RPBE + harmonic transition-state theory on rescaled r²SCAN geometries and vibrations predicts that one fluorine atom introduced into the amorphous Ru₇₂B₂₈ structure (averaged over structural models, excluding tunneling) (remark: not checked against measurements; a most stable site has a host atom moved to another place, and a lower one may have been missed; a site's energy may be too low, if the glass itself settled; for H in metallic glasses such barriers are mostly above the measured ones; a learned potential made the glass; may be off by several orders of magnitude) has a log10 diff. coeff. (m²/s) at 25 °C of -43.0, a log10 diff. coeff. (m²/s) at 100 °C of -35.7 and a log10 diff. coeff. (m²/s) at 400 °C of -22.9. HSE06 predicts that Tc on Ga's site in wurtzite GaN [P63mc] (charge +2, spin 1, about C3v symmetry, nucleus: Ga with 4 N at 1.92 to 2.02 Å, 3.24 Å from the atom with the most spin, mean of 6 alike) (remark: the isotropic part lacks core polarization) has a ⁶⁹Ga principal hyperfine coupling constant (smallest in magnitude) of 24.0 MHz, an intermediate-magnitude principal value of the ⁶⁹Ga hyperfine tensor of 24.2 MHz and a largest-magnitude principal value of the ⁶⁹Ga hyperfine tensor of 33.4 MHz. PBEsol gives Znᵢ migration in GaAs (gallium arsenide) (path: the lowest for long-range travel, charge 0) (remark: a rival form or path lies close; the same calculation in r2SCAN missed its lab check) a minimum eigenvalue of ΔPij = Pij(saddle) − ⟨Pij(ground state)⟩, averaged over orientations, P being the elastic dipole tensor (positive for expansion) of -1.5 eV, a middle eigenvalue of ΔP = P_saddle − ⟨P_ground state⟩, with ⟨ ⟩ the average over orientations (positive for lattice expansion) of -1.1 eV and a largest principal value of the saddle-point elastic dipole tensor relative to the orientationally averaged ground-state dipole tensor (positive for lattice expansion) of 3.3 eV. ωB97M-V/SMD//B3LYP-D4 predicts that the reaction H₂O + Si(OH)₃(OSi(OSiH₃)₃) → Si(OH)₄ + Si(OH)(OSiH₃)₃ in aqueous solution (non-ionized species at 1 mol·L⁻¹ in pure water, solvent not modeled explicitly) (remark: checked against only a few measurements) has a Gibbs free energy of reaction at 25 °C of 4.6 kJ/mol and an electronic reaction energy of 29.7 kJ/mol.